DFT results

[CHGNet 0.3.0 (machine-learned potential)] Ge2O8SiZr (Pm, No. 6) (remark: doubtful: the cell and its end members may not have kept one structure): enthalpy of mixing ΔH_mix from the P2/m end members Ge3SiO8 and Zr3SiO8 = 20.75 meV atom⁻¹